{"compound": "ordered Sn₀.₅Si₀.₅O₂", "space_group": "Cmmm", "system": "-2% (001) biaxial strain", "method": "PBE+D3(BJ)", "volume [Å³ per atom]": 9.9}